Calculated properties

DFT (r2SCAN) predicts that the tin sulfide Sn4S5 [I4/m, #87] has a density of 4.79 g/cc, an energy above the convex hull of competing phases of 108 meV atom⁻¹, an E_coh of 3.47 eV per atom and a DOS at the Fermi level of 0.38 per eV per atom.
strained cells' levels (r2SCAN, without spin-orbit coupling) gives the thallium yttrium telluride TlYTe2 [R-3m, #166] (temperature: 600, bands: hse06, carriers: holes, doping: 19) a valence-band deformation potential of 3.4 eV.
DFT (r2SCAN) predicts that AlGe2 [Pmma] has a density of 4.55 g/cc, an energy above the convex hull of competing phases of 97 meV atom⁻¹, an E_coh of 3.69 eV per atom and a DOS at the Fermi level of 0.16 per eV per atom.
G₀W₀@r2SCAN predicts that the Ag-Zn compound AgZn3 [Pmmn, #59] has a τe at 2 eV (G₀W₀) of 22.7 fs, an inelastic mean free path (IMFP) of 2 eV electrons from G₀W₀ of 25.0 nm, an inelastic mean free path (IMFP) of 5 eV electrons from G₀W₀ of 5.1 nm, a G0W0 hole lifetime at 2 eV of 14.1 fs and a G0W0 hole inelastic mean free path at 2 eV of 17.2 nm.
DFT (r2SCAN) gives the ruthenium indium phosphide Ru2InP [Pmmn, #59] a bulk modulus B0 of 170 GPa.
r2SCAN+rVV10 gives the (11-20) surface plane of strontium hafnium selenide SrHfSe3 [P63/mmc, #194] (remark: perhaps lowered by a distortion) a surface energy of 0.34 J m-2.
DFT (r2SCAN) predicts that the (20-21) surface plane of hafnium titanium nitride HfTiN2 [P63/mmc, #194] has a surface energy of 2.19 J m-2.
Boltzmann equation in PET-MAD, on a structure that the potential relaxed and DFT didn't predicts that Cu3Mg2SbO6 [C2/m, #12] (temperature: 300) has a mean LTC at room temperature (phonon Boltzmann equation, machine-learned force field) of 20.64 W/(m K), a phonon thermal conductivity in the direction of highest conductivity at room temperature from Boltzmann transport calculations with an ML potential of 37.63 W/(m K), a lowest directional lattice thermal conductivity at room temperature from the Boltzmann transport equation with a machine-learning interatomic potential of 9.86 W/(m K), a κL anisotropy (max/min) at room temperature from the phonon BTE with an ML potential of 3.82, an average isotopically pure lattice thermal conductivity at room temperature (BTE, machine-learning potential) of 21.27 W/(m K) and an average phonon broadening relative to mode frequency at room temperature from the BTE with a machine-learning force field of 1.18 %.
DD-RSH-CAM with spin-orbit coupling gives the aluminum rhodium oxide AlRhO3 [R3m, #160] a calculated minimum direct energy gap less the fundamental gap with the dielectric-dependent range-separated hybrid DD-RSH-CAM of 0.05 eV.
the bands' velocities (r2SCAN, with PBEsol's spin-orbit correction) predicts that the platinum telluride Pt2Te3 [R-3m, #166] has a Drude plasma energy at the r2SCAN level, with any correction for the spin-orbit interaction of 2.91 eV.
DFT (r2SCAN) predicts that the palladium telluride Pd5Te4 [Pmm2, #25] (wavelength: 633, thickness: 10) has a color coordinate b* of 13, a CIE 1976 a,b chroma of 14, a solar absorptance of a flat surface of 41 %, a visible light transmission (VLT) at 10 nm film thickness of 44 %, an energy width of the hyperbolic regime of 0.00 eV and a ΔR between polarizations at 633 nm of 4 points.
DFT (r2SCAN) predicts that tetragonal tungsten bronze Ba3Ta5O15 has a minimum ħω_p over polarizations of 1.40 eV, a second-highest principal plasma energy divided by the highest of 0.42, a solar absorptance of a flat surface of 76 %, a visible light transmission (VLT) at 10 nm film thickness of 97 %, a quasi-static Q_LSPR (−ε1/ε2) at 633 nm of 0.00 and a reflectance R at λ = 633 nm of 7 %.
Boltzmann equation in r2SCAN+U predicts that ilmenite NiTiO3 [R-3] (remark: without scattering by spins) has a κL,max/κL,min at room temperature from the r²SCAN+U phonon BTE of 1.05, a κ_lat along the lowest-conductivity axis (T = 300 K, BTE, r²SCAN+U) of 12.01 W/(m K) and an average κ_lat (r2SCAN+U, 300 K) of 12.2 W/(m K).
DFT (r2SCAN) predicts that Sc4Ge2O4Te [I4/mmm, #139] has an average volume per atom of 15.9 Å3/atom.
optB86b-vdW predicts that Ba16CuZn3Ga4N16 [Pmmm, #47] has a heat of formation of -0.61 eV per atom.
DFT (r2SCAN) predicts that Al2SiC [R3m, #160] has a total magnetic moment per atom of 0.00 μ_B/atom.
DFT (r2SCAN) gives the Ga-Al compound GaAl5 [P63/mmc, #194] an energy width of the hyperbolic regime of 0.00 eV, a CIE 1976 a,b chroma of 1, a L* value of 97, an a* (+ red, − green) of 0.00, a color coordinate b* of 1 and a minimum ħω_p over polarizations of 9.92 eV.
DFT (r2SCAN) gives the (10-10) surface plane of strontium iron oxide SrFe4O7 [P-31c, #163] a surface energy of 0.94 J m-2.
HSE06, on the structure from r2SCAN+U predicts that Ni2SiO4 spinel has an optical permittivity ε_opt of 3.80.
DFT (r2SCAN) predicts that the scandium sulfide ScS2 [C2/m, #12] has a bulk modulus B0 of 50 GPa.
r2SCAN+rVV10 predicts that the Cs-Al-Bi compound Cs3AlBi2 [C2/m, #12] has a heat of formation of -0.49 eV per atom.
AMSET without the carriers' screening of phonons (r2SCAN's bands fitted to HSE06's, with spin-orbit coupling) predicts that BiGaGe2Te6 [R3] (temperature: 600, bands: hse06, carriers: holes, doping: 19) has a Seebeck coefficient calculated with AMSET at 600 K and a hole concentration of 10¹⁹ cm⁻³ of 423 uV/K.
DFT (r2SCAN) predicts that wakefieldite (YVO4) (temperature: 300) has a κL along c at room temperature (r2SCAN-BTE) of 11.47 W/(m K). Experimentally, it has a thermal conductivity of 9.5 W/(m K) (single crystal, along c, undoped, approximate literature average).
hybrid DFT (HSE06) gives Bi2Ti2O7 [P21] a calculated E_gap of 3.91 eV. In the lab, Bi2Ti2O7 (pyrochlore, Fd-3m) shows a band gap of 2.8 eV (approximate).